DFT results

| compound | symmetry | system | theory | energy of formation [eV per atom] |
|---|---|---|---|---|
| IrTe6I3 | R-3c | - | rev-vdW-DF2 | -0.2 |
| half-Heusler NbRuSb | F-43m | - | r²SCAN | -0.5 |
| Al5C3N | P63/mmc | no spin | r²SCAN | -0.5 |
| Al₃Fe₂ | I4/mmm | - | r²SCAN | -0.2 |
| Fe3Pt4Cu | P4/mmm | - | r²SCAN | -0.3 |
| AlKSb₄ | Pnma | - | r²SCAN | -0.3 |
| TbOF | P21/c | - | r2SCAN+rVV10 | -4.3 |
| KLiO₂Zn | C2/m | - | HSE | -1.6 |
| AgPtRb | Pc | - | r²SCAN | -0.1 |
| Er2GaSe | Cmcm | - | r2SCAN+rVV10 | -1.4 |
| C14 Ir₂Mg | - | - | GGA-PBEsol | -0.2 |
| Ag₄Bi₂O₅ | Pnna | - | r²SCAN | -0.7 |